First-principles data

crystal  case  functional  remark  result
amorphous HfSiO4  reaction Hf-O + HBr → Hf-Br + H-O of one molecule with one Hf-O bond, at one 1.99 Å bond picked for a low transition state, with the attacked Hf bonded to 5 O, and the leaving O to 1 Si and 1 Hf at an angle of 109° to the bond  r²SCAN+rVV10  a learned potential made the glass; the attacked bond doesn't fully break  ZPE correction to the barrier measured from the separated reactants (free gas and empty glass) 0.00 eV
amorphous TiO2  reaction Ti-O + CH3OH → Ti-OCH3 + H-O of one molecule with one Ti-O bond, at one 1.97 Å bond picked as typical, with the attacked Ti bonded to 6 O, and the leaving O to 3 Ti at angles of 102° and 145° to the bond  r²SCAN+rVV10  a learned potential made the glass; other bonds change too; the attacked bond doesn't fully break  ZPE correction to the barrier measured from the separated reactants (free gas and empty glass) 0.04 eV; ZPE correction to the reaction energy (from the gas-phase molecule and pristine glass) 0.13 eV
Si(100)-(2×1) surface with every surface dimer terminated by one F per atom  etch step F(g) → F (on its neighbour Si), with the surface's Si-Si parted (the first reaction of F• near the C-Si back bond of (*Si)2CF2; once the site has reacted with 1 F2; C in place of the reacting Si atom), lateral cell area of 1.18 nm²  r²SCAN+rVV10  its electronic state is in doubt; the etchant has already bound at the start; the saddle may be that of another motion  ΔZPE of the transition state relative to the separated reactants 0.02 eV